Calculated properties

According to r2SCAN+rVV10, substitutional point defect Zr_B in an unsupported h-BN monolayer has a stable defect charge q (EF = midgap) of 0.00 e. At the hybrid DFT (HSE06) level, an adatom of Zn on free-standing monolayer 2H-WS2 (remark: a charge is only barely stable) shows a stable defect charge q (EF = midgap) of 0.00 e, a highest thermodynamically stable charge state of 1 e and a lower limit of the stable charge-state range of 0.00 e.